Simulation summary

compound & symmetry & system & method & average volume per atom [Å³/atom] \\
\hline
orthorhombic InAl3N4 & Amm2 & uniaxial strain ∥ [100]: -1.6% & PET-OMat-S (machine-learned potential) & 11.8 \\
BaIrSiO6 & P312 & - & r²SCAN & 13.8 \\
tetragonal AgAlSiO4 & I-4 & - & r2SCAN+rVV10 & 13.2 \\
tetragonal lanthanum copper oxytelluride & P4/nmm & - & GGA-PBEsol & 19.6 \\